Task: estimate the GGA-PBEsol result for a V_Te^{×} center in hexagonal CuSc6Te2 (P-62m) (27-atom cell, from the pure elements).
Answer: defect formation enthalpy ΔHf 4.34 eV

Q: What does mBEEF give for a Cl_Te center (next to 3 Sn) in trigonal HfSe2SnTe2 (P3m1) (1 in 8)?
A: The mean density of states in a window of roughly ±0.4 eV centred on EF is 0.219 states/eV per atom.

Q: What does HSE give for tetragonal MgNi2Si2 (I4/mmm)?
A: The computed energy band gap is 0.00 eV.

Q: What does r2SCAN+rVV10 give for a Zn_Co center in tetragonal Co4PdSe8 (I-4m2) (1 in 8) (remark: doubtful: it includes the strain energy of another functional's geometry)?
A: The energy of substitution is 0.52 eV.

Task: estimate the r²SCAN result for monoclinic Ga4Y3Zn2 (C2/m).
Answer: unit-cell edge length a 10.63 Å, cell parameter along the b axis 4.312 Å and c lattice constant 8.361 Å

Task: estimate the HSE result for orthorhombic HgMg2S3 (Fdd2).
Answer: computed widest band gap in the vicinity of the Fermi level 2.754 eV and computed E_gap (HOMO-LUMO) 2.754 eV

Task: estimate the vdW-DF-C09 result for a Cs_Rb center in triclinic ClIRb (P-1) (1 in 10) (remark: doubtful: it includes the strain energy of another functional's geometry).
Answer: energy of substitution -0.16 eV

Task: estimate the GGA-PBEsol result for a Cu_Al^{×} center (site 1 of 6) in tetragonal Al6CuNi3Ru2 (P4mm) (48-atom cell).
Answer: mean density of states in a window of roughly ±0.4 eV centred on EF 0.467 states/eV per atom

Q: What does MACE-MPA-0 (machine-learned potential) give for tetragonal AgAlCd2O4 (I-42m)?
A: The lowest zone-center optical phonon frequency (negative if imaginary) is 57.61 cm⁻¹.

Q: What does GGA-PBEsol give for a (010)-oriented film of B2LaRu2 (about 9 Å thick, with Ce for the outermost La)?
A: The mean nearest-neighbour (NN) spacing is 2.180 Å, the distance between the outermost atomic planes is 7.501 Å and the distance from a substituent to the closest unsubstituted atom of the slab is 2.765 Å.

Task: estimate the GGA-PBEsol result for tetragonal KLaNaNbO5(100) surface (P4/nmm) (8.6 Å film).
Answer: computed lowest direct band-gap energy E_dir 3.004 eV

Task: estimate the PET-OMat-S (machine-learned potential) result for orthorhombic AuCaGaIn(010) surface (Cmc21) (10.5 Å film).
Answer: surface formation energy 0.56 J/m²